Computed values

rock-salt magnesium sulfide (Fm-3m) was studied in r²SCAN+rVV10, where its highest hole effective mass in any crystal direction equals 1.00 mₑ, its energy separation between the highest and second-highest valence bands at the VBM k-point equals 0.00 eV, its smallest vertical gap to the next band up among states near the conduction band edge equals 1.34 eV and its smallest separation ΔE_min to the next band for near-edge hole states equals 0.00 eV.